Simulation summary

Cu$_2$PbGeSe$_4$ in I$\bar{4}$, -3% biaxial strain in the (001) plane by PBE => cell parameter a 5.718 Å, length of lattice vector c 12.54 Å, density ρ 5.855 g/cm^3, average nearest-neighbor distance ⟨d$_{NN}$⟩ 2.513 Å, shortest Cu–X distance (X in the first shell) 2.467 Å, distance from Cu to its farthest first-shell neighbor 2.468 Å